Calculated properties

Q: What does ωB97X-D3(BJ) give for gaseous SnCl4(NMe3)⁻ (doublet, anion of: tetrachloro(trimethylamine)tin)?
A: The largest ∠Cl–Sn–N is 178 degrees.

Q: What does r²SCAN ΔSCF on r²SCAN+rVV10 geometries give for a Cl atom (in Cl3Zr; bonded to Zr; accepting an H bond from O; Cl-Zr 2.46 Å) of the adsorbed product of the step O-H* + ZrCl4 → O-ZrCl3* + HCl on hydroxyl-covered (0001) face of alpha-Al2O3 bearing 15.3 bridged OH groups per square nanometre (at a coverage of 0.73/nm²) (remark: not checked against measurements; the product may have lower forms)?
A: The Cl 2p3/2 CLS vs. Zr-bonded Cl in gas-phase ZrCl4 is -3.61 eV, the initial-state contribution to the Cl 2p3/2 core-level shift relative to Cl bonded to Zr in gas-phase ZrCl4 is -2.80 eV and the Cl 2p3/2 final-state shift (screening part only) vs. Zr-bonded Cl in ZrCl4(g) is -0.81 eV.

Task: estimate the r²SCAN ΔSCF on r²SCAN+rVV10 geometries result for a C atom (bonded to 3 H, and to Al and 2 Ni of the surface) of intact adsorbed CH3 on bare NiAl(110) (coverage 1.08 per nm²) (remark: not checked against measurements).
Answer: E_B(C 1s) + Φ(adsorbate-free surface) − E_B(C 1s of C bonded to 4 H in gas-phase CH4) -1.97 eV, initial-state component of the C 1s XPS chemical shift with respect to C coordinated by 4 H in gaseous CH4, after addition of the adsorbate-free substrate's work function 2.07 eV and relaxation contribution to the C 1s chemical shift relative to C bonded to 4 H in the free CH4 molecule, after addition of the adsorbate-free substrate's work function -4.04 eV

Q: What does ωB97X-D3(BJ) give for the reactant-side complex (gas-phase protolysis, RhCl(CO)2 + CH3OH → Rh(CH3O)(CO)2 + HCl) (spin-zero state)?
A: The entropy difference ΔS vs. free reactants (298 K, 1 bar) is -161.9 J/(mol K) and the Hirshfeld partial charge summed over the first reactant's atoms is -0.16 e.

Task: estimate the CCSD(T)//PBE0-D3(BJ) result for the gas-phase reaction Sb(OEt)3 → SbH(OEt)2 + MeCHO (remark: not checked against measurements).
Answer: reaction enthalpy change, ΔH_rxn (298 K) 120.1 kJ/mol

Q: What does HSE06 ΔSCF on r²SCAN geometries give for an interstitial H atom (H(i)) in rutile TiO2 (charge +1, atom: O with 1 H at 0.98 Å and 3 Ti at 2.11 to 2.13 Å, 1.0 Å from the defect) (remark: such values missed their lab check; r2SCAN's shift here is within 25% of that measured for like bonds)?
A: The O 1s XPS chemical shift relative to the defect-free host is 1.73 eV.

Q: What does scalar-relativistic LDA give for a neutral N atom interacting with a neutral Cd atom in vacuum (lowest-lying state found, central collision (b = 0), energy in the centre-of-mass frame) (remark: not checked against measurements)?
A: The closest-approach distance at 1000 eV is 0.4395 Å and the closest-approach distance at 3000 eV is 0.283 Å.

Q: What does r²SCAN-D4//ωB97X-D3(BJ) give for the gas-phase ligand exchange SiH2Cl2 + SiH2Cl2 → SiHCl3 + SiH3Cl (remark: not checked against measurements)?
A: The activation enthalpy at 298 K relative to the separated reactants on the singlet surface is 158.8 kJ/mol.

Task: estimate the r²SCAN+rVV10 with PBEsol's Born charges and ε∞ result for perovskite SrTiO3 with 1 Ba for Sr in 4 formula units ((111) film clamped to the lattice of SrRuO3, space group Pm, pseudocubic axes a ≤ b ≤ c, single domain at 0 K and fixed strain) (remark: this method missed its lab check; functionals disagree over twofold along one direction; functionals disagree on how polar it is; for one orientation of the dopants; the cell is polar, so this may be a frozen ferroelectric's response; omits the quantum motion that keeps real SrTiO3 non-polar).
Answer: minimum eigenvalue of the total (electronic + ionic) dielectric tensor 128, middle principal value of the diagonalised static permittivity tensor 227 and maximum principal static relative permittivity 306

Task: estimate the ωB97M-V//ωB97X-D3(BJ) result for the ionizing collision of an electron with a free HfHF3 molecule producing HfHF2 + F⁺ + 2e (remark: not checked against measurements).
Answer: thermochemical reaction threshold ΔE(0 K) 24.56 eV

Task: estimate the ωB97X-D3(BJ) result for gaseous Si(GeH3)Cl3 (name: trichloro(germyl)silane).
Answer: zero-point vibrational energy 0.811 eV, harmonic wavenumber of the lowest-frequency vibration 91 1/cm and largest harmonic wavenumber 2204 1/cm

Q: What does HSE06 give for tetragonal (P42/nmc) HfO2 with La on 6.25% of the cation sites, Sc on 6.25% of the cation sites and compensating vacancies on 3.12% of the O sites (stress-free, one quasi-random Hf28La2Sc2O62 cell) (remark: not checked against measurements; the tetragonal cell is distorted, and is tetragonal only on average)?
A: The calculated band-gap energy (counting any defect levels) is 5.9 eV.